First-principles data

Calculations on Cs2POF5 [I4mm, No. 107] with DFT-LDA (remark: doubtful) yield a hole effective mass (harmonic mean over directions) of 2.777 m0.

With AM05, we obtain for RbLi2BiBr3Cl3 [P1, No. 1] (remark: doubtful) a hole effective mass (harmonic mean over directions) of 2.518 m0.

With DFT-LDA, we obtain for ScHfTaO6 [P4_2nm, No. 102] a hole effective mass (harmonic mean over directions) of 2.043 m0.

With r²SCAN+D3(BJ)+SOC, we obtain for K2Li2TiS4 [C222, No. 21] a hole effective mass (harmonic mean over directions) of 1.046 m0.

With DFT (PBEsol), we obtain for ordered LiBa0.5Ca0.5As [P-3m1, No. 164] a hole effective mass (harmonic mean over directions) of 0.175 m0, a VRH shear modulus G of 33.14 GPa, a Hill-averaged Young's modulus of 79.20 GPa, a C11 of 94.07 GPa and a C12 of 19.07 GPa.

With DFT (PBEsol), we obtain for MgPb4Te2S2Se [C2/m] a hole effective mass (harmonic mean over directions) of 0.166 m0, a VRH shear modulus G of 24.03 GPa, a Hill-averaged Young's modulus of 62.22 GPa, a highest Γ-point phonon frequency of the simulation cell of 230.6 cm⁻¹, a ν_VRH of 0.295 and a speed of sound (longitudinal, polycrystalline) of 3.310 km/s.

Calculations on Al2Cl2IBr3 [P1] with r²SCAN+D3(BJ) yield a hole effective mass (harmonic mean over directions) of 1.320 m0, a highest Γ-point phonon frequency of the simulation cell of 396.1 cm⁻¹ and a ΔH_mix relative to AlClBr2 (P1) and AlClI2 (P1) of 5.871 meV/atom.

Calculations on YCuOSe [P4/nmm, No. 129] with LDA (VWN) yield a hole effective mass (harmonic mean over directions) of 0.517 m0.

Calculations on Ca2InIO6 [R3, No. 146] with LAK yield a hole effective mass (harmonic mean over directions) of 3.210 m0.

Calculations on NaCu3Se2 [P-3m1, No. 164] with DFT-LDA (remark: doubtful: it relaxed to a cell whose proportions differ from the given one's by over 8%) yield a hole effective mass (harmonic mean over directions) of 0.513 m0.

With DFT (PBEsol), we obtain for Na3InCl6 [R-3] (remark: doubtful) a hole effective mass (harmonic mean over directions) of 4.686 m0.

Calculations on NaGaIn2I6 [R-3, No. 148] with DFT-LDA yield a hole effective mass (harmonic mean over directions) of 3.797 m0.

With r²SCAN+D3(BJ), we obtain for ZrPt3S4Se4 [P3m1, No. 156] a hole effective mass (harmonic mean over directions) of 1.027 m0 and a highest Γ-point phonon frequency of the simulation cell of 340.9 cm⁻¹.

With TASK, we obtain for HfOHI [R-3m, No. 166] a hole effective mass (harmonic mean over directions) of 0.500 m0.

With r2SCAN meta-GGA, we obtain for In2H2O2SeS [Pm, No. 6] (remark: doubtful) a hole effective mass (harmonic mean over directions) of 0.528 m0.

With HISS, we obtain for CuBi2MnO6 [C2/m, No. 12] (remark: not the ground state) a hole effective mass (harmonic mean over directions) of 1.047 m0 and a largest local magnetic moment (spin contribution) of 2.782 μB.

With TASK, we obtain for BaSrTeBr2 [P2/m, No. 10] a hole effective mass (harmonic mean over directions) of 1.132 m0.

Calculations on BaW2Se6 [C2/m, No. 12] with DFT (PBEsol) (remark: doubtful) yield a hole effective mass (harmonic mean over directions) of 0.338 m0.

Calculations on CaMg2Sb2 [P-3m1, No. 164] (+1% biaxial strain in the (0001) plane) with DFT (PBEsol) yield a hole effective mass (harmonic mean over directions) of 0.200 m0, an elastic strain energy of 1.614 meV/atom and a half-trace of the in-plane stress tensor (compression negative) of 0.934 GPa.

Calculations on RbZnP [P6_3/mmc, No. 194] with DFT (PBEsol) yield a hole effective mass (harmonic mean over directions) of 0.178 m0, a VRH shear modulus G of 27.55 GPa, a Hill-averaged Young's modulus of 67.12 GPa, a C11 of 111.5 GPa and a C12 of 31.43 GPa.

With DFT (PBEsol), we obtain for ordered ZnAl0.5Ga0.5PO [Pc, No. 7] a hole effective mass (harmonic mean over directions) of 0.925 m0, a VRH shear modulus G of 41.61 GPa, a Hill-averaged Young's modulus of 109.3 GPa, a highest Γ-point phonon frequency of the simulation cell of 622.3 cm⁻¹, a ΔH_mix relative to ZnGaPO (Pca21) and ZnAlPO (Pca21) of 0.251 meV/atom and a ν_VRH of 0.314.

Calculations on BaAg2SiTe4 [I222, No. 23] with mTASK yield a hole effective mass (harmonic mean over directions) of 0.299 m0.

With r2SCAN meta-GGA, we obtain for SnSb4Te7 [P-3m1, No. 164] (remark: doubtful: the gap is so narrow that the bands may be inverted) a hole effective mass (harmonic mean over directions) of 0.072 m0.

With AM05+U, we obtain for SrHfNb2O8 [P-3m1, No. 164] (remark: doubtful) a hole effective mass (harmonic mean over directions) of 3.158 m0.

With r2SCAN meta-GGA, we obtain for Ti2Ni2InSb [I-42d] a hole effective mass (harmonic mean over directions) of 0.899 m0.

With r²SCAN+D3(BJ), we obtain for NaAgO2 [C2/c, No. 15] a hole effective mass (harmonic mean over directions) of 2.533 m0.

Calculations on InAl6P4Sb3 [Cm, No. 8] with vdW-DF-C09 yield a hole effective mass (harmonic mean over directions) of 0.328 m0.

With r2SCAN meta-GGA, we obtain for ordered FrRbAg2Te1.5Se0.5 [Cm, No. 8] a hole effective mass (harmonic mean over directions) of 0.195 m0, a highest Γ-point phonon frequency of the simulation cell of 150.8 cm⁻¹ and a ΔH_mix relative to FrRbAg2Te2 (P-3m1) and FrRbAg2Se2 (P-3m1) of 6.312 meV/atom.

Calculations on Mg3Hf2ZrIr3In3 [Imm2, No. 44] with DFT-LDA (remark: doubtful) yield a hole effective mass (harmonic mean over directions) of 0.551 m0.

Calculations on ordered Cs0.5K0.5HI2 [I422, No. 97] with DFT-LDA yield a hole effective mass (harmonic mean over directions) of 0.842 m0.

With TM, we obtain for BaCaAuSb [F-43m] a hole effective mass (harmonic mean over directions) of 0.234 m0.

With r2SCAN meta-GGA, we obtain for Li2LaAlO4 [I-42m, No. 121] (remark: doubtful) a hole effective mass (harmonic mean over directions) of 2.846 m0.